am-InGaZnO₄, O atom (bonded to 1 In, 1 Ga and 1 Zn; 2.63 Å from the defect) at interstitial H (charge -1; as a hydroxyl; nearest metals In at 2.6 Å, Zn at 2.6 Å, Ga at 2.7 Å, In at 2.7 Å and In at 2.7 Å); LAK on r2SCAN geometries (remark: such values missed their lab check; a learned potential made the glass; metals trap two of the electrons, and in HSE06 such forms are almost never as stable as charge +1; the sign means little, as η is near 1); nuclear quadrupole coupling constant C_Q of ¹⁷O: -3.19 MHz
amorphous multicomponent oxide with In, Ga and Zn cations in a mole ratio of 2:1:2, O atom (bonded to 3 In; 2.97 Å from the defect) at an O vacancy holding one H (charge +1; as H on metal; the missing O was bonded to 3 In and 1 Ga; nearest metals Ga at 1.8 Å, In at 2.4 Å, In at 2.5 Å, In at 2.5 Å and Ga at 3.6 Å); HSE06 on r2SCAN geometries (remark: such values missed their lab check; a learned potential made the glass); nuclear quadrupole coupling constant C_Q of ¹⁷O: 5.73 MHz